| Crystal | Symmetry | Case | Functional | Result |
|---|---|---|---|---|
| Cr3TeSe2 | R-3m | - | PBEsol+DMFT at 600 K with a fixed double counting | magnetic ions' share of the states at the poorer edge of the gap by DMFT, taken as 0 if there is no gap or a wide band sets it 0.00 %; mean lasting moment of the Cr atoms by DMFT 4.04 μB |
| rhombohedral KTiTe2 | R-3m, rhombohedral | double counting: fixed, bands: pbesol, kelvin: 600 | PBEsol+DMFT at 600 K with a fixed double counting | magnetic ions' share of the states at the poorer edge of the gap by DMFT, taken as 0 if there is no gap or a wide band sets it 0.00 % |